crystal, system, functional, remark, d(C–H) of the reacting pair at the TS [angstrom], d(H–Ru) of the reacting pair at the TS [angstrom], d(C–Ru) of the reacting pair at the TS [angstrom]
bare (0001) face of ruthenium, "reaction RuCp2 → C10H9Ru* + H* (by C-H scission; RuCp2 = bis(cyclopentadienyl)ruthenium) at a full inhibitor layer of 3-hexyne (bound by hexyne → C6H9* + ½ H2; 3.2 per nm²), in-plane cell area 1.57 nm²", r2SCAN+rVV10, "the inhibitors move aside, over an unknown barrier", 1.43, 1.65, 2.29